| compound | symmetry | system | theory | remark | result |
|---|---|---|---|---|---|
| Sr4P | Fdd2, #43 | - | r2SCAN+rVV10 | - | formation energy -0.58 eV per atom |
| KLiY2Cl8 | P2/m, #10 | - | r2SCAN+rVV10 | - | hole effective mass at 13° from the c* axis 3.5 m_e; hole effective mass perpendicular to that direction 13 m_e |
| SrGa2Te4 | Cccm, #66 | - | r2SCAN+rVV10 | - | average Bader volume of Sr 21.2 Å^3; average Bader volume of Ga 16.7 Å^3; average Bader volume of Te 43.0 Å^3 |
| NiZn2 | Cmcm, #63 | - | r2SCAN | - | unscreened Drude plasma energy 6.38 eV; lowest of the three principal unscreened plasma energies 5.00 eV; lowest plasmon frequency 13.06 eV; −Re(ε)/Im(ε) at a wavelength of 633 nm 0.42; opaque-surface solar absorptance α_sol 35 %; luminous transmittance T_lum for a 10 nm thin film 29 % |
| NaPtI4 | C2/m, #12 | - | r2SCAN+rVV10 shifted to the HSE06 gap | - | long-wavelength refractive index 3.03; ion-clamped dielectric constant 9.16; refractive index at a wavelength of 589 nm 3.35; double refraction at long wavelengths 0.618; birefringence at a wavelength of 589 nm 0.860; direct absorption onset at α = 1 μm⁻¹ 0.95 eV |
| Na3Sr3Sb2As | P-62m, #189 | - | r2SCAN+rVV10 | - | electron occupation of the 5s subshell per antimony atom 1.8; DOS-weighted average of E − E_VBM over occupied Sb 5s states -8.01 eV; electron occupation of the 5p subshell per antimony atom 4.9; DOS-weighted average of E − E_VBM over occupied Sb 5p states -1.10 eV; electron occupation of the 4s subshell per arsenic atom 1.8; DOS-weighted average of E − E_VBM over occupied As 4s states -9.29 eV |
| HgS (mercury(II) sulfide) | P63/m, #176 | - | r2SCAN+rVV10 | - | N(E_F) including spin-orbit coupling 0.003 per eV per atom |
| YFeCoSi2 | I-4m2, #119 | - | r2SCAN | - | wavelength of the dip in R(λ) 480 nm; reflectance R(λ_dip) 37 % |
| Nb3VB7 | Cmcm | - | r2SCAN | - | shear modulus of elasticity 215 GPa; Young's modulus E 515 GPa; transverse contraction ratio 0.20; calculated density 6.56 g/cm³; modulus of hydrostatic compression 283 GPa; universal elastic anisotropy index 0.07 |
| Ca2LaZn2 | Cmcm, #63 | - | r2SCAN | - | hyperbolic bandwidth 0.00 eV; ⟨ε_2^inter⟩ (800–2500 nm) 44 |
| K2PbTh2Te6 | C2/m, #12 | - | r2SCAN+rVV10 | - | EFG V_zz (K) -0.60 ×10²¹ V/m²; quadrupole asymmetry parameter for potassium 0.47; K NQCC (absolute value) 0.872 MHz; K NQR frequency ν_NQR (highest line) 0.452 MHz; EFG V_zz (Pb) -5.12 ×10²¹ V/m²; quadrupole asymmetry parameter for lead 0.39 |
| Ca3Ag3SiP2 | P-62m, #189 | - | r2SCAN | - | elastic modulus c11 114 GPa; elastic modulus c12 41.7 GPa; elastic modulus c13 52.6 GPa; elastic modulus c33 128 GPa; elastic modulus c44 54.0 GPa |
| Ba5TeSe4 | Immm, #71 | - | r2SCAN+SOC | - | spin-orbit-induced spin splitting in the valence band 0.00 meV; α (VB spin splitting) 0.00 eV Å; conduction-band spin splitting Δ_c 0.00 meV; linear spin-splitting coefficient of the conduction band 0.00 eV Å |
| Mn2WGe | I4/mmm, #139 | - | r2SCAN | With all its spins parallel, the crystal lies 36 meV per spin above this order in r2SCAN, which is far less than in the model. So its spins don't follow the model, and none of these values can be relied on | mean Mn spin moment together with the spin it induces in its surroundings 2.81 μB |
| CdGaF5·7H2O | P-1, #2 | - | r2SCAN+rVV10 | - | electron DOS effective mass 0.52 m_e; 300 K effective density of conduction-band states N_C 9.3e+18 cm⁻³; E_CB2 − E_CB1 1.68 eV; effective hole mass 23 m_e; m_dh* 16 m_e; effective density of states in the valence band at 300 K 1.6e+21 cm⁻³ |
| YSc2Cu4Si4 | Immm, #71 | - | r2SCAN | - | electron occupation of the 4d subshell per yttrium atom 2.4; occupied Y 4d band center relative to the Fermi level -2.70 eV; electron occupation of the 3d subshell per scandium atom 2.0; occupied Sc 3d band center relative to the Fermi level -2.33 eV; electron occupation of the 3d subshell per copper atom 9.7; occupied Cu 3d band center relative to the Fermi level -3.71 eV |
| Na6TiI8 | R-3m, #166 | - | r2SCAN+U+rVV10 | - | formation energy -1.37 eV per atom |
| Mg6Ga2Al | C2/m | - | r2SCAN | - | CIELAB lightness L* 94; a* 0.00; yellowness (b*) -1; metric chroma C*_ab 1 |
| Ca6Cr2N6H | R-3, #148 | - | r2SCAN | - | Cr NQCC (absolute value) 10.3 MHz; Cr NQR frequency ν_NQR (highest line) 5.17 MHz; EFG V_zz (N) 1.32 ×10²¹ V/m²; quadrupole asymmetry parameter for nitrogen 0.30; N NQCC (absolute value) 0.653 MHz; N NQR frequency ν_NQR (highest line) 0.540 MHz |
| Nb10Ga6C | P-31m, #162 | - | r2SCAN | - | Re ε_r at 633 nm wavelength 1.9; ε_2 at 633 nm 27 |
| Zr2Ir4P3 | P-62m, #189 | Mössbauer signal from 193Ir nuclei | r2SCAN | - | mean isomer shift δ with respect to metallic iridium -0.43 mm/s |
| Sb3SBr7 | Cm | - | r2SCAN+rVV10 shifted to the HSE06 gap | - | computed onset–gap separation (E_onset − E_gap) 0.33 eV; direct absorption onset at α = 10 μm⁻¹ 3.24 eV; direct-transition absorption coefficient α(589 nm) 0.00 per μm; ideal solar cell efficiency for a 0.5 μm thick absorber with direct absorption only 5.8 % |
| MgRh3Ga2 | P4/mmm | - | r2SCAN | metallic, and in good metals electrons carry most of the heat | Pugh's ratio B/G 1.92; longitudinal acoustic velocity 5.62 km s⁻¹; v_t 3.11 km s⁻¹; mean sound speed 3.47 km s⁻¹; θ_Debye 430 K; glass limit of κ_lat 1.1 W/(m K) |
| CsAu3Si | C2/m, #12 | - | r2SCAN | - | 400–700 nm absorption cross section per volume of a sphere in water in the small-particle limit 18 μm²/μm³; 700–1350 nm absorption cross section per volume of a sphere in water in the small-particle limit 7.3 μm²/μm³ |
| La3CuAu | Cmcm, #63 | - | r2SCAN | - | electron occupation of the 5d subshell per lanthanum atom 2.3; occupied La 5d band center relative to the Fermi level -1.60 eV; electron occupation of the 4f subshell per lanthanum atom 0.2; occupied La 4f band center relative to the Fermi level -1.36 eV; electron occupation of the 3d subshell per copper atom 9.7; occupied Cu 3d band center relative to the Fermi level -2.89 eV |
| Zr8Bi2S | C2/m | - | r2SCAN | - | electron occupation of the 3p subshell per sulfur atom 4.5; occupied S 3p band center relative to the Fermi level -5.76 eV |
| CaMn(HAsO4)2·2H2O | P-1, #2 | - | r2SCAN+U+rVV10 | - | total magnetic moment per atom 0.00 μB/atom |
| CaZn2P2 | P-3m1, #164 | - | HSE06 | - | computed smallest valence-to-conduction band separation at the same k-point 1.93 eV; computed E_g (with SOC) 1.51 eV |
| PrPt2B2C | I4/mmm | - | r2SCAN | - | atomic volume 13.3 Å³ per atom |
| Ca2Pt3 | Cmce, #64 | - | r2SCAN | - | elastic modulus c44 36.2 GPa; elastic modulus c55 63.4 GPa; elastic modulus c66 27.8 GPa |
| C10H12ClNO3S | P-1 | - | r2SCAN+rVV10 shifted to the HSE06 gap | - | principal refractive index at 589 nm (39° from b) 1.58; refractive index at 589 nm for light polarized at 18° to a 1.75; principal refractive index at 589 nm (57° from b) 1.86 |
| CuZn2 | Pnma, #62 | - | r2SCAN | - | hyperbolic bandwidth 0.00 eV; ⟨ε_2^inter⟩ (800–2500 nm) 5.1 |